First-principles data

hydroxylated α-Al2O3(0001) slab bearing 15.3 bridging OH per square nanometer of surface, band of the O-H stretch of hydrogen-bonded OH bonded to two Al and Mo (the higher in wavenumber of 2 such; one mode per cell) at the reacting site after the step O-H* + MoOCl4 → O-MoOCl3* + HCl, 1.4 nm² cell; DFT (PBEsol) (remark: not checked against measurements; the product may have lower forms; rough, from few k-points); in-plane IR intensity per cell (x + y): 830 km/mol
otherwise H-covered 3C-SiC(001)-2×1, band of the Si-H stretch of SiH bonded to two C and Si (one mode per cell) at the reacting site before the step C2H2(g) → C2H2* (at the two atoms of one dimer (bare Si and bare Si)), 1.5 nm² cell; DFT (PBEsol) (remark: not checked against measurements; rough, from few k-points); in-plane IR intensity per cell (x + y): 48 km/mol
Si(100)-p(2×2) (clean, buckled dimers), band of the rock of CH3 bonded to N (mixed with the antisymmetric deformation of CH3 bonded to N; the highest in wavenumber of 3 such; one mode per cell) at the reacting site after the step SiMe3(NMe2) → SiMe3* + NMe2*, 1.2 nm² cell; DFT (PBEsol) (remark: not checked against measurements; the product may have lower forms; rough, from few k-points); in-plane IR intensity per cell (x + y): 100 km/mol
Ge(100)-(2×1), with one OH and one H on each dimer, and every OH on the same side of the row, band of the symmetric Mo-O stretch of O bonded to Mo (one mode per cell) at the reacting site after the step O-H* + MoO2Cl2 → O-MoO2Cl* + HCl, 1.3 nm² cell; DFT (PBEsol) (remark: not checked against measurements; the product may have lower forms; rough, from few k-points); in-plane IR intensity per cell (x + y): 280 km/mol
amorphous SiO2 with 4.1 OH per nm², band of the antisymmetric Si-O stretch of OH bonded to Si (mixed with the bend of OH bonded to Si; motion of the slab's own bonds; one mode per cell) at the reacting site before the step O-H* + SiMe3Cl → O-SiMe3* + HCl, 1.5 nm² cell; DFT (PBEsol) (remark: not checked against measurements; one small patch, and a learned potential made the glass); IR intensity per cell from the dynamic dipole normal to the surface: 22 km/mol
(0001) face of beta-Si3N4 carrying 6.0 OH sites and 6.0 NH sites per nm², band of the torsion of OH bonded to Si (mixed with the bend of NH bonded to two Si; 3 modes per cell), 1.5 nm² cell; DFT (PBEsol) (remark: not checked against measurements; less sure, as it couples to atoms that were held; rough, from few k-points); in-plane IR intensity per cell (x + y): 13 km/mol
AlN(10-10) with NH2 and H coadsorbed one per site on all first-layer Al and N atoms respectively, band of the scissor of CH2 bonded to C and N (mixed with the antisymmetric deformation of CH3 bonded to C; antisymmetric deformation of CH3 bonded to N; 3 modes per cell) at the reacting site after the step N-H* + Hf(NEtMe)4 → N-Hf(NEtMe)3* + HNEtMe, 0.9 nm² cell; DFT (PBEsol) (remark: not checked against measurements; the product may have lower forms; rough, from few k-points); in-plane IR intensity per cell (x + y): 14 km/mol
GaAs(100)-(2×2), ending in As dimers with one H each, band of the As-H stretch of AsH bonded to As and two Ga (4 modes per cell), 1.3 nm² cell; r2SCAN+rVV10 (remark: not checked against measurements); IR intensity per cell from the dynamic dipole normal to the surface: 48 km/mol
hydroxylated monoclinic HfO2(-111), with 2.3 terminal OH and 2.3 bridging OH per nm², band of the antisymmetric Hf-O stretch of O bonded to three Hf (mixed with the bend of OH bonded to two Hf; skeletal bend at Hf bonded to seven O; one mode per cell) at the reacting site after the step O-HfCl3* + H2O → O-HfCl2(OH)* + HCl (earlier: HfCl4 binds at O-H and loses Cl as HCl), 1.3 nm² cell; r2SCAN+rVV10 (remark: not checked against measurements; the product may have lower forms); IR intensity per cell from the dynamic dipole normal to the surface: 79 km/mol
GaN(0001) with NH2 and NH3 coadsorbed in a 3:1 ratio and occupying all top-layer Ga sites, band of the scissor of NH2 bonded to Ga (the 3rd highest in wavenumber of 4 such; 2 modes per cell), 1.0 nm² cell; DFT (PBEsol) (remark: not checked against measurements; the slab has an unscreened polarization field); IR intensity per cell from the dynamic dipole normal to the surface: 0.0 km/mol
clean (111) surface of copper, band of the scissor of CH2 bonded to C and S (one mode per cell) at the reacting site after the step EtSH → SEt* + H* (EtSH dissociates at a bond to H), 0.9 nm² cell; r2SCAN+rVV10 (remark: not checked against measurements; the product may have lower forms); IR intensity per cell from the dynamic dipole normal to the surface: 0.5 km/mol